DFT results

We ran HSE06 hybrid DFT on InRhNiHf (F-43m) (on the lattice of HfRuRhIn) and found that its magnetic moment is 0.11 μB per atom.

When MoVS2Se2 (P3m1) (at 1 GPa) is calculated with rVV10, the magnetic moment is 0.14 μB per atom.

When Ru3Ag2Co3 (P3m1) is calculated with HSE12s (remark: not the ground state), the magnetic moment is 1.57 μB per atom.

We ran PBEsol+SOC on Ga2FeTe4 (P-42m) (-3.6% uniaxial strain along [001]) (remark: not the ground state) and found that its magnetic moment is 0.56 μB per atom.

When CuCs3F6 (P-1) (at 6 GPa) is calculated with r2SCAN meta-GGA, the magnetic moment is 0.20 μB per atom.

We ran r2SCAN meta-GGA on GdB6 (Pm-3m) and found that its magnetic moment is 0.99 μB per atom.

When AlV6Ge (Pm-3) is calculated with r2SCAN+SOC (remark: doubtful), the magnetic moment is 0.31 μB per atom.

We ran DFT (PBEsol) on Ni2Co2Ru (R-3m) and found that its magnetic moment is 0.84 μB per atom.